NiAs-type PtSn (P63/mmc), -2.4% biaxial strain in the (0001) plane / optB88-vdW / computed Eg: 0.00 eV [expt.: unstrained PtSn (B8_1, P63/mmc): band gap 0 eV (a metal, no gap)]
sphalerite-type CdSe, (001) biaxial strain, ε = +1.6% / GGA-PBEsol / computed smallest direct gap: 0.350 eV [expt.: unstrained CdSe (sphalerite, F-43m): band gap 1.7 eV (300 K, direct)]
CuLi₂Sb (P6₃/mmc, #194) / PET-OMAD-S (machine-learned potential) / E_f: -0.41 eV atom⁻¹
CHfZr (R3m, #160), in the HfTiC lattice / GGA-PBEsol / e-ph resistivity at room temperature (I ∥ ab): 13.37 micro-ohm cm / c-axis electron-phonon resistivity at room temperature: 19.19 micro-ohm cm / electron-phonon coupling constant λ: 0.241 / electronic mean free path at room temperature: 10.66 nm
D022 Al₃Ta, (110) biaxial strain, ε = -3.6% / GGA-PBEsol (remark: without LO-TO splitting) / highest phonon wavenumber at q = 0 (without LO–TO splitting): 428 cm-1
anatase-type O₂Zr (I4₁/amd, #141) / vdW-DF-cx / computed Eg: 3.83 eV [expt.: O2Zr (phase not stated): band gap 5.6 eV (nominal reported gap)]
A15 Nb₃Sb, under uniaxial strain of -3.6% in the [001] direction, other dimensions fixed / GGA-PBE (remark: doubtful) / average DOS within approximately ±0.2 eV of the Fermi level: 0.464 states/eV per atom
CaAlSiH (P3m1) / HSE06@PBE / computed smallest direct gap: 1.686 eV